Computed values

## YPd (Cmcm), +1.2% strain applied along the [010] axis
OFR2 results
computed band gap: 0.0 eV

## La6Al3ZnCd2 (Cmmm)
DFT-HSE06 results
K0: 48 GPa